First-principles data

- bare Pt(111), surface Pt atom (bonded to 9 Pt, and to Cl of the adsorbate; level with the adsorbate-free surface's top heavy atom; one of 3 alike) beside reacted HCl (split into Cl (on Pt) and H (on Pt)), coverage 0.94 per nm²: PBEsol ΔSCF on r2SCAN+rVV10 geometries (remark: other products may be lower) binding energy of the Pt 4f7/2 photoemission line (zero at the Fermi level, calibrated using one measured line) 70.95 eV, Pt 4f7/2 chemical shift referenced to the substrate's own Pt 4f7/2 line -0.11 eV